Computed values

Formula, System, Functional, Remark, Interatomic Ir-F distance in the activated complex (bond made by the reaction) [Å], "Iridium-fluorine distance in the transition-state geometry, for the bond that breaks [Å]", Lower bound on the imaginary frequency of the transition state [cm-1]
Ir(111) with 1.0 F/nm² on the terrace, "etch step *Ir + *F → IrF(g) (the Ir is an adatom, and takes F from the terrace), 1.02 nm² cell", r²SCAN+rVV10, the saddle may be that of another motion, 3.65, 2.14, 66